Simulation summary

Formula & Case & Theory & Result \\
\hline
Lu-doped monoclinic ZrO₂ (P21/c) with Lu on 6.25% of cation sites and charge-compensating vacancies on 1.56% of O sites & εxx = εyy = -2% referred to the polar phase's (001) plane, this phase's own lowest-energy orientation, one SQS realization, Zr₃₀Lu₂O₆₃ & r²SCAN+rVV10 & mean Lu charge state from Bader partitioning, positive for electron loss 2.19 e; mean Zr charge state from Bader partitioning, positive for electron loss 2.67 e; mean O charge state from Bader partitioning, positive for electron loss -1.34 e \\
P21/c monoclinic phase of Hf₀.₅Zr₀.₅O₂ with Lu dopants on 6.25% of cation sites and Ta co-dopants on 6.25% & zero external stress, random alloy modelled by one Hf₁₄Zr₁₄Lu₂Ta₂O₆₄ SQS & r²SCAN+rVV10 & mean Lu charge state from Bader partitioning, positive for electron loss 2.21 e; mean Hf charge state from Bader partitioning, positive for electron loss 2.72 e; mean Zr charge state from Bader partitioning, positive for electron loss 2.68 e; mean Ta charge state from Bader partitioning, positive for electron loss 3.04 e; mean O charge state from Bader partitioning, positive for electron loss -1.35 e \\
(Lu, Ta):HfO₂, antipolar orthorhombic Pbca, Lu/(all cations) = 12.5%, Ta/(all cations) = 12.5% & zero external stress, random alloy modelled by one Hf₂₄Lu₄Ta₄O₆₄ SQS & r²SCAN+rVV10 & mean Lu charge state from Bader partitioning, positive for electron loss 2.22 e; mean Hf charge state from Bader partitioning, positive for electron loss 2.73 e; mean Ta charge state from Bader partitioning, positive for electron loss 3.04 e; mean O charge state from Bader partitioning, positive for electron loss -1.35 e \\